formula	space group	case	functional	remark	result	experimental value
RbK₂LaI₆	R3	neutral K vacancy (VK) (site 2 of 2), periodic cell with 30 atoms	SCAN+rVV10	-	total spin moment per cell 1 Bohr magnetons; highest spin moment of any atom 0.098 Bohr magnetons	-
Ru$_3$RhPt$_2$	No. 156	neutral $\mathrm{V_{Pt}}$ center (next to 9 Pt and 3 Ru), supercell size: 54 atoms, reference: pure elements	OFR2	doubtful: it includes the strain energy of another functional's geometry	defect formation energy 1.10 eV	-
ramsdellite TiO$_2$	-	$\mathrm{Mn_{Ti}}$ center, on 1 of 16 sublattice sites	r2SCAN0	-	computed largest gap near E$_F$ 4.638 eV; computed gap between the highest occupied and lowest unoccupied levels 4.638 eV; total spin moment per cell 3 Bohr magnetons; highest spin moment of any atom 2.787 Bohr magnetons	undoped TiO2 (phase not stated): band gap 3.0 eV (bulk)
RuPdGa$_2$	No. 225	-	r2SCAN	-	D(E) averaged from about 0.4 eV below to about 0.4 eV above E$_F$ 0.420 states/eV per atom	-
Cs₂ThBr₆	Fm3̄m, No. 225	-	PBEsol	doubtful	hole effective mass (harmonic mean over directions) 1.484 m0	-
RuCo$_2$PtAl$_4$	No. 123	-	PET-OMat-S (machine-learned potential)	-	volume 12.9 Å3/atom	-
tetragonal Mg$_2$TiO$_4$	-	$\mathrm{Sb_{Mg}}$ center (4-fold site), on 1 of 8 sublattice sites	mBJ	-	total spin moment per cell 1 Bohr magnetons; highest spin moment of any atom 0.449 Bohr magnetons	-
Ba$_2$CaIn$_2$Sb$_4$	No. 12	-	r2SCAN	-	unit-cell parameter a 17.03 Å; unit-cell parameter b 5.151 Å; lattice constant c 7.362 Å; calculated density 5.652 g/cm3; average distance from each atom to its closest neighbor 3.083 Å; β angle of the conventional unit cell 110.2 °	-
HfZn$_2$Ga$_2$(001) surface	No. 63	7.7 Å thin film	r2SCAN	-	work function 4.38 eV	-
YNiCuZn(11$\bar{2}$0) surface	No. 160	8.3 Å thin film	HSE06	doubtful: it includes the strain energy of another functional's geometry	E$_{surf}$ 1.34 J/m2	-
Sc2GeTe4	P-1	(001) surface, 6.4 Å film	HSE06	doubtful: it includes the strain energy of another functional's geometry	E$_{surf}$ 0.58 J/m2	-
Ta3Mo2Rh	P4/mmm	-	r2SCAN	-	D(E) averaged from about 0.2 eV below to about 0.2 eV above E$_F$ 0.614 states/eV per atom	-
BiSbSe$_2$Te	No. 160	sheet, thickness of 2 layers	r2SCAN+D3(BJ)	-	electron affinity 4.70 eV	-
KLiZnTe2	C2/m	(100) surface, 12.0 Å film	HSE12	-	electron affinity 2.17 eV	-
HfZrAg	No. 129	$\mathrm{Zn_{Ag}}$ center, on 1 of 8 sublattice sites	HSE06	-	D(E) averaged from about 0.4 eV below to about 0.4 eV above E$_F$ 0.741 states/eV per atom	-
NaAgTe2O7	Imma	-	r2SCAN	-	average distance from Na to its 2 nearest neighbors 2.314 Å	-